Calculated properties

compound, space group, method, G [GPa], modulus of elasticity [GPa]
Ti2Pd3, Cmcm, GGA-PBE, 42, 115
FeBe3, I4/mmm, r²SCAN, 112, 268
TlCu4Br5, P-4m2, r2SCAN+rVV10, 10, 29
rhombohedral La₃Mg₄Cd₄, R3̄m, r²SCAN, 19.5, 51.1